wurtzite gallium nitride in No. 186
functional: GW (G0W0 from PBE)
theoretical bandgap: 2.83 eV
experiment: band gap 3.44 eV (wurtzite, 300 K)

trigonal Ta2W2Se5Te3 in No. 156
functional: PBE+D3(BJ)
a-axis lattice constant: 3.407 angstrom
c-axis length: 26.29 angstrom
crystallographic density Dx: 9.466 g/cc
average nearest-neighbour interatomic distance: 2.634 angstrom
smallest first-neighbour distance of selenium: 2.547 angstrom
first-shell Se bond distance (max.): 2.591 angstrom